Computed values

Calculations on Co₂InIrSc₁₂Si₂ in Immm, #71 with r²SCAN (remark: the magnetic order is undecided) yield a largest atomic magnetic moment of 0.73 Bohr magnetons, a magnetic polarization J of 0.00 T, a magnitude of the spin polarisation of the Fermi-level density of states of 0.00 % and a min(E_non-FM) − E_FM of -2 meV per magnetic atom. With r²SCAN, we obtain for AcCu3O4 in Pm-3n a volume per atom of 12.5 A^3/atom.